Calculated properties

crystal, method, remark, result
orthorhombic zinc orthostannate (101) [spinel (111)]/rhombohedral Ca2Pt3O8(0001) heterostructure, r2SCAN+rVV10 with HSE06 band edges, -, VBM of Zn2SnO4 relative to Ca2Pt3O8 -1.00 eV; CBM of Zn2SnO4 relative to Ca2Pt3O8 -1.14 eV
amorphous Al0.9Zn0.1O1.45 on monolayer WS2, r2SCAN with hybrid band edges, a learned potential made the glass; this method failed its lab check, conduction band discontinuity (Al0.9Zn0.1O1.45 relative to WS2) 1.627 eV; valence band discontinuity (barrier for holes) 3.103 eV